Computed values

DD-PBE0 on HSE06 geometries run on c-Si, Sn_Si-F_i, charge 0, spin 1/2, about Cs symmetry, nucleus: Si with 4 Si at 2.33 to 2.36 Å, 5.42 Å from the atom with the most spin, mean of 2 alike (remark: this charge is never the stable one; probably depends on the cell's size; the isotropic part lacks core polarization) finished: isotropic hyperfine constant a(²⁹Si) = -35.5 MHz, axial component b of the ²⁹Si hyperfine tensor (A∥ = a + 2b) = -1.58 MHz